1. trigonal BiLuO₃ (P3m1, #156): PBE+D3 cell volume per atom 14.4 Å³ per atom